First-principles data

At the DFT-r2SCAN level, intermetallic Ca2RuCu3Ga4 (P-4m2, No. 115) shows an energy width ΔE of the hyperbolic window of 0.00 eV and an average imaginary part of the interband relative permittivity (800–2500 nm) of 42.
At the DFT-r2SCAN level, intermetallic Sc3Au2Zn4 (C2/m, No. 12) shows an energy width ΔE of the hyperbolic window of 0.00 eV and an average imaginary part of the interband relative permittivity (800–2500 nm) of 36.
According to DFT-r2SCAN, intermetallic Sr4Zn2In (R-3m, No. 166) has an energy width ΔE of the hyperbolic window of 0.00 eV and an average imaginary part of the interband relative permittivity (800–2500 nm) of 38.
At the DFT-r2SCAN level, Zr8Pt3Ag (P4/mmm) shows an energy width ΔE of the hyperbolic window of 0.00 eV and an average imaginary part of the interband relative permittivity (800–2500 nm) of 39.
According to DFT-r2SCAN, intermetallic SrIn5Ga (P4/mmm, No. 123) has an energy width ΔE of the hyperbolic window of 0.00 eV and an average imaginary part of the interband relative permittivity (800–2500 nm) of 53.
At the DFT-r2SCAN level, the yttrium copper germanide YCuGe3 (P2/m, No. 10) shows an energy width ΔE of the hyperbolic window of 0.00 eV and an average imaginary part of the interband relative permittivity (800–2500 nm) of 41.
At the DFT-r2SCAN level, intermetallic Y2Zn3Ga2 (C2/m, No. 12) shows an energy width ΔE of the hyperbolic window of 0.00 eV and an average imaginary part of the interband relative permittivity (800–2500 nm) of 29.
At the DFT-r2SCAN level, intermetallic Ni5Cu5Zn2 (C2/m, No. 12) shows an energy width ΔE of the hyperbolic window of 0.00 eV and an average imaginary part of the interband relative permittivity (800–2500 nm) of 42.
At the DFT-r2SCAN level, La2Ni4AuSi3 (P-4m2) shows an energy width ΔE of the hyperbolic window of 0.00 eV and an average imaginary part of the interband relative permittivity (800–2500 nm) of 30.
At the DFT-r2SCAN level, Ir2PtB2 (I4/mmm) shows an energy width ΔE of the hyperbolic window of 0.67 eV and an average imaginary part of the interband relative permittivity (800–2500 nm) of 34.
According to DFT-r2SCAN, the calcium cobalt germanide CaCoGe2 (Cmcm, No. 63) has an energy width ΔE of the hyperbolic window of 0.00 eV and an average imaginary part of the interband relative permittivity (800–2500 nm) of 28.
According to DFT-r2SCAN, intermetallic Y2NiAg (Amm2, No. 38) has an energy width ΔE of the hyperbolic window of 0.00 eV and an average imaginary part of the interband relative permittivity (800–2500 nm) of 37.
At the DFT-r2SCAN level, intermetallic Sr3Rh2Zn9 (Immm, No. 71) shows an energy width ΔE of the hyperbolic window of 0.00 eV and an average imaginary part of the interband relative permittivity (800–2500 nm) of 41.
According to DFT-r2SCAN, intermetallic Y5Rh4Pt (P4/mmm, No. 123) has an energy width ΔE of the hyperbolic window of 0.00 eV and an average imaginary part of the interband relative permittivity (800–2500 nm) of 32.
According to DFT-r2SCAN, intermetallic VCoNiIr (Pmmm, No. 47) has an energy width ΔE of the hyperbolic window of 0.00 eV and an average imaginary part of the interband relative permittivity (800–2500 nm) of 53.
At the DFT-r2SCAN level, La3Zn3Al8 (Immm) shows an energy width ΔE of the hyperbolic window of 0.00 eV and an average imaginary part of the interband relative permittivity (800–2500 nm) of 46.